Computed values

r2SCAN+rVV10 run on CaAu2Br8 (I422), Au-197 Mossbauer data finished: gold quadrupole splitting Δ = -0.10 mm/s, EFG tensor eigenvalue V_zz for Au = -0.90 ×10²¹ V/m², EFG asymmetry parameter η at the Au site = 0.43
r2SCAN run on Pt3Cu4Au (I4/mmm), Au-197 Mossbauer data finished: gold quadrupole splitting Δ = 1.52 mm/s, EFG tensor eigenvalue V_zz for Au = 14.3 ×10²¹ V/m², EFG asymmetry parameter η at the Au site = 0.00
r2SCAN run on DyIrGe2 (Immm), Ir-193 Mossbauer data finished: iridium quadrupole splitting Δ = -2.57 mm/s, EFG tensor eigenvalue V_zz for Ir = -15.3 ×10²¹ V/m², EFG asymmetry parameter η at the Ir site = 0.75
r2SCAN run on Nb4AuC2Sb (P-6m2), Au-197 Mossbauer data finished: gold quadrupole splitting Δ = -3.87 mm/s, EFG tensor eigenvalue V_zz for Au = -36.5 ×10²¹ V/m², EFG asymmetry parameter η at the Au site = 0.00
r2SCAN run on IrCu4Zn3 (Immm), Ir-193 Mossbauer data finished: iridium quadrupole splitting Δ = 1.48 mm/s, EFG tensor eigenvalue V_zz for Ir = 9.29 ×10²¹ V/m², EFG asymmetry parameter η at the Ir site = 0.46
r2SCAN run on ZrTi2Au (P42/mmc), 197Au Mössbauer spectrum finished: gold quadrupole splitting Δ = -0.34 mm/s, EFG tensor eigenvalue V_zz for Au = -3.09 ×10²¹ V/m², EFG asymmetry parameter η at the Au site = 0.39
r2SCAN+rVV10 run on Na2AuAsI6 (R3), Au-197 Mossbauer data finished: gold quadrupole splitting Δ = 4.31 mm/s, EFG tensor eigenvalue V_zz for Au = 40.6 ×10²¹ V/m², EFG asymmetry parameter η at the Au site = 0.00
r2SCAN run on La2PtAu (Amm2), Au-197 Mossbauer data finished: gold quadrupole splitting Δ = 1.86 mm/s, EFG tensor eigenvalue V_zz for Au = 17.3 ×10²¹ V/m², EFG asymmetry parameter η at the Au site = 0.28